First-principles data

formula  space group  system  theory  Seebeck coefficient at 300 K (doping 1e+18 per cm³) [μV/K]  Seebeck coefficient at 300 K (doping 1e+19 per cm³) [μV/K]  Seebeck coefficient at 300 K (doping 1e+20 per cm³) [μV/K]  Seebeck coefficient at 300 K (doping 1e+21 per cm³) [μV/K]
cubic Sr2RuH6  Fm-3m, cubic  n-type carriers  HSE06+SOC  -554  -357  -172  -52